{"compound": "Mg3CrBr8", "space_group": "#12", "method": "r²SCAN+U+rVV10", "mean Cr spin moment together with the spin it induces in its surroundings [μ_B]": 4}
{"compound": "RaVSe3", "space_group": "#36", "method": "r²SCAN+rVV10", "mean V spin moment together with the spin it induces in its surroundings [μ_B]": 1}